alpha-cristobalite SiO₂ (101) surface carrying 4.9 × 10¹⁴ single silanols/cm², band of the O-H stretch of OH bonded to Si (2 modes per cell) at the reacting site before the step O-H* + RuCp2 → O-Ru(C5H5)* + CpH, 1.6 nm² surface cell / r2SCAN+rVV10 / ⟨d⟩ of the stretching bonds: 0.964 angstrom / Cartesian interatomic force constant along the bond: 48.9 eV/Å²
gaseous Mo(SiH3)I3 / PBE0-D3(BJ)//ωB97X-D3(BJ) (remark: the singlet is spin-contaminated, so the true gap may be twice this) / energy of the singlet state with respect to the triplet state: 34.5 kJ/mol
amorphous SiO₂ with an orthorhombic Hf₀.₅Zr₀.₅O₂(100) overlayer, Zr atom (bonded to 7 O at 1.99 to 2.60 Å; 2.4 Å from the defect's centre; 3.9 Å into the orthorhombic Hf0.5Zr0.5O2 from the interface) at an O vacancy (charge +2; 1.8 Å into the orthorhombic Hf0.5Zr0.5O2 from the interface) in a stack / HSE06 ΔSCF (remark: atoms' shifts narrowly missed their lab check; one small model of the interface; the alloy is an ordered stand-in) / core-level Zr 3d binding-energy shift (relative to the mean line inside the orthorhombic Hf0.5Zr0.5O2 without the defect): 0.15 eV
O-vacancy defect in a-InGaZnO₄ cooled at 270 K ps⁻¹, S3 (168-atom structural model) / DD-PBE0 (remark: a learned potential made the glass; not checked against measurements; corrected for the glass's own relaxation) / effective long-range hopping barrier with the deepest site as energy zero, charge +2: 1.35 eV